SrRu2Ga3 (Cmcm) by r2SCAN → worst-axis ρ_0λ 33.0 ×10⁻¹⁶ Ω m²
GdO2SSm (P3m1) by r2SCAN → hole effective mass m_h* in the (001) plane 0.92 m_0, hole effective mass along the c axis 4.2 m_0
cuspidine-type Ga2Gd4O9 by r2SCAN shifted to the HSE06 gap → n(589 nm) at 35° from the a axis 1.92, principal refractive index at 589 nm (axis inclined 53° to c) 1.93, refractive index along the b axis at 589 nm 1.94
InLa2Sn9 (P4/mmm) by r2SCAN → NN In–Sn separation 3.35 Å, NN La–Sn separation 3.35 Å, nearest-neighbour Sn–Sn distance 3.35 Å
C9H16O4 (P-1) by r2SCAN+rVV10 shifted to the HSE06 gap → lowest photon energy with direct absorption coefficient α_dir ≥ 1 μm⁻¹ 6.37 eV, theoretical absorption onset relative to the band gap 0.71 eV, lowest photon energy with direct absorption coefficient α_dir ≥ 10 μm⁻¹ 7.38 eV, direct absorption coefficient at 589 nm 0.00 per μm, ideal solar cell efficiency η (thickness L = 0.5 μm, direct absorption) 0.0 %
Ge2Nb3 (P4/mbm) by r2SCAN → V/N 16.7 Å³/atom
Y4CoB14 (P4/mnc) by r2SCAN → worst-axis ρ_0λ 27.0 ×10⁻¹⁶ Ω m²
MgO6Sr2Te (C2/m) by r2SCAN → mean atoms-in-molecules (AIM) basin volume for Sr 15.8 Å3, mean atoms-in-molecules (AIM) basin volume for Mg 4.5 Å3, mean atoms-in-molecules (AIM) basin volume for Te 8.0 Å3, mean atoms-in-molecules (AIM) basin volume for O 13.4 Å3
RbPuBr3 (Pnma) by r2SCAN+U → NN Pu–Br separation 3.01 Å, NN Rb–Br separation 3.37 Å
SnTe3Y4 (I4/mmm) by r2SCAN+rVV10 → imaginary part of the interband dielectric function at 3 eV 7.1, imaginary part of the interband dielectric function at 5 eV 7.7
CsPS5V (P-1) by r2SCAN+rVV10 → abs(C_Q) for V 5.76 MHz, frequency of the uppermost V NQR line 1.23 MHz, phosphorus electric field gradient (V_zz) -2.33 ×10²¹ V/m², EFG asymmetry (P) 0.55
F4MgZn (C2/m) by r2SCAN+rVV10 → electron m* (∥ b) 0.51 m_0, effective electron mass at 3° to the c direction 0.52 m_0, conduction-band effective mass 3° off the bc-plane normal 0.63 m_0
PdSe6Ti3 (R-3) by r2SCAN → palladium 4d occupation number per atom 9.1, palladium 4d band centre (filled states only, Fermi level at zero) -2.87 eV, titanium 3d occupation number per atom 2.7, titanium 3d band centre (filled states only, Fermi level at zero) -2.95 eV, selenium 4p occupation number per atom 4.5, selenium 4p band centre (filled states only, Fermi level at zero) -3.59 eV
Au3Mg9Y (C2/m) by r2SCAN → yttrium electric field gradient (V_zz) -2.40 ×10²¹ V/m², EFG asymmetry (Y) 0.19
Mg4Ni5Sb4 (R3m) by r2SCAN → bandgap calculated with spin–orbit coupling (SOC) 0.00 eV
Cu2InLa3 (P4/mmm) by r2SCAN → ω_p 4.00 eV, r.m.s. Fermi speed 4.53 ×10⁵ m/s, ρ_0λ product 15.6 ×10⁻¹⁶ Ω m², ω_p,min 3.97 eV, plasma frequency along the direction where it is highest 4.06 eV, ρλ product along the best axis 14.9 ×10⁻¹⁶ Ω m²